Within r2SCAN meta-GGA, Zr3Au4Ge4 (space group Pm) is found to have a per-atom electron population of the occupied Zr(4d) states of 3.1, a centre of gravity of the occupied Zr 4d states with respect to the Fermi energy of -2.61 eV, a per-atom electron population of the occupied Au(5d) states of 9.5, a centre of gravity of the occupied Au 5d states with respect to the Fermi energy of -5.56 eV, a per-atom electron population of the occupied Ge(4s) states of 1.5 and a centre of gravity of the occupied Ge 4s states with respect to the Fermi energy of -9.23 eV. Within r2SCAN meta-GGA, B2BiTi5 (space group I4/mcm) is found to have a per-atom electron population of the occupied Ti(3d) states of 2.9, a centre of gravity of the occupied Ti 3d states with respect to the Fermi energy of -1.50 eV, a per-atom electron population of the occupied B(2p) states of 2.7, a centre of gravity of the occupied B 2p states with respect to the Fermi energy of -2.83 eV, a per-atom electron population of the occupied Bi(6s) states of 1.6 and a centre of gravity of the occupied Bi 6s states with respect to the Fermi energy of -12.05 eV. Within r2SCAN+U, F9O3V4 (space group P1) is found to have a per-atom electron population of the occupied V(3d) states of 2.9, an occupied V 3d band center relative to the valence band maximum of -3.48 eV, a per-atom electron population of the occupied O(2p) states of 4.6, an occupied O 2p band center relative to the valence band maximum of -3.89 eV, a per-atom electron population of the occupied F(2p) states of 5.6 and an occupied F 2p band center relative to the valence band maximum of -4.91 eV. barium palladium arsenide (Ba2Pd3As2) (space group P2_1/c) was studied in r2SCAN+rVV10, where its per-atom electron population of the occupied Ba(5p) states equals 6.0, its centre of gravity of the occupied Ba 5p states with respect to the Fermi energy equals -13.94 eV, its per-atom electron population of the occupied Pd(4d) states equals 9.4, its centre of gravity of the occupied Pd 4d states with respect to the Fermi energy equals -3.11 eV, its per-atom electron population of the occupied As(4s) states equals 1.7 and its centre of gravity of the occupied As 4s states with respect to the Fermi energy equals -11.38 eV. Within r2SCAN+rVV10, strontium platinum antimonide (SrPtSb2) (space group Cmcm) is found to have a per-atom electron population of the occupied Pt(5d) states of 9.1, a centre of gravity of the occupied Pt 5d states with respect to the Fermi energy of -3.87 eV, a per-atom electron population of the occupied Sb(5s) states of 1.7, a centre of gravity of the occupied Sb 5s states with respect to the Fermi energy of -9.76 eV, a per-atom electron population of the occupied Sb(5p) states of 3.7 and a centre of gravity of the occupied Sb 5p states with respect to the Fermi energy of -3.49 eV. rubidium yttrium niobium chloride (RbYNb6Cl18) (space group R3) was studied in r2SCAN+rVV10, where its per-atom electron population of the occupied Rb(4p) states equals 6.0, its occupied Rb 4p band center relative to the valence band maximum equals -11.21 eV, its per-atom electron population of the occupied Y(4d) states equals 1.6, its per-atom electron population of the occupied Nb(4d) states equals 3.8, its occupied Nb 4d band center relative to the valence band maximum equals -3.21 eV and its per-atom electron population of the occupied Cl(3p) states equals 5.4. C10H9Cl2NO3 (space group P-1) was studied in r2SCAN+rVV10, where its per-atom electron population of the occupied C(2p) states equals 2.6, its occupied C 2p band center relative to the valence band maximum equals -4.93 eV, its per-atom electron population of the occupied H(1s) states equals 0.6, its occupied H 1s band center relative to the valence band maximum equals -5.66 eV, its per-atom electron population of the occupied O(2p) states equals 4.6 and its occupied O 2p band center relative to the valence band maximum equals -3.68 eV. Within r2SCAN+rVV10, B2Br8CsLi (space group R-3) is found to have a per-atom electron population of the occupied Cs(5p) states of 6.0, an occupied Cs 5p band center relative to the valence band maximum of -6.34 eV, a per-atom electron population of the occupied B(2p) states of 2.2, a per-atom electron population of the occupied Br(4p) states of 5.3 and an occupied Br 4p band center relative to the valence band maximum of -1.56 eV. Within r2SCAN meta-GGA, Ba3NaO20Si6Sm3 (space group Ama2) is found to have a per-atom electron population of the occupied O(2p) states of 5.1 and an occupied O 2p band center relative to the valence band maximum of -2.03 eV. zinc iridium sulfide (ZnIr2S4) (space group Fd-3m) was studied in r2SCAN meta-GGA, where its per-atom electron population of the occupied Zn(3d) states equals 10, its occupied Zn 3d band center relative to the valence band maximum equals -7.24 eV, its per-atom electron population of the occupied Ir(5d) states equals 7.6, its occupied Ir 5d band center relative to the valence band maximum equals -2.78 eV, its per-atom electron population of the occupied S(3p) states equals 4.6 and its occupied S 3p band center relative to the valence band maximum equals -4.29 eV. Within r2SCAN meta-GGA, intermetallic Ag2InAl (space group Pmm2) is found to have a per-atom electron population of the occupied Al(3p) states of 2.3 and a centre of gravity of the occupied Al 3p states with respect to the Fermi energy of -3.89 eV. Within r2SCAN meta-GGA, CsTaN2 (space group I-42d) is found to have a per-atom electron population of the occupied Cs(5p) states of 5.9, an occupied Cs 5p band center relative to the valence band maximum of -8.69 eV, a per-atom electron population of the occupied Ta(5d) states of 2.8, an occupied Ta 5d band center relative to the valence band maximum of -3.12 eV, a per-atom electron population of the occupied N(2p) states of 4.2 and an occupied N 2p band center relative to the valence band maximum of -2.28 eV. Within r2SCAN meta-GGA, intermetallic ZrRuGa5 (space group P4/mmm) is found to have a per-atom electron population of the occupied Zr(4d) states of 3.3, a centre of gravity of the occupied Zr 4d states with respect to the Fermi energy of -2.83 eV, a per-atom electron population of the occupied Ru(4d) states of 7.6, a centre of gravity of the occupied Ru 4d states with respect to the Fermi energy of -2.68 eV, a per-atom electron population of the occupied Ga(4s) states of 1.0 and a centre of gravity of the occupied Ga 4s states with respect to the Fermi energy of -6.99 eV. Within r2SCAN+U, Ba10CuO30W5Zn4 (space group P-1) is found to have a per-atom electron population of the occupied W(5d) states of 3.0, an occupied W 5d band center relative to the valence band maximum of -4.04 eV, a per-atom electron population of the occupied O(2p) states of 5.1 and an occupied O 2p band center relative to the valence band maximum of -2.14 eV. BaMg2ZnGa (space group I4mm) was studied in r2SCAN meta-GGA, where its per-atom electron population of the occupied Ga(4p) states equals 3.7 and its centre of gravity of the occupied Ga 4p states with respect to the Fermi energy equals -1.41 eV. Within r2SCAN meta-GGA, intermetallic TiHg2Cd (space group P4/mmm) is found to have a per-atom electron population of the occupied Ti(3d) states of 3.2, a centre of gravity of the occupied Ti 3d states with respect to the Fermi energy of -1.08 eV, a per-atom electron population of the occupied Hg(5d) states of 9.9, a centre of gravity of the occupied Hg 5d states with respect to the Fermi energy of -7.71 eV, a per-atom electron population of the occupied Cd(4d) states of 10 and a centre of gravity of the occupied Cd 4d states with respect to the Fermi energy of -9.38 eV.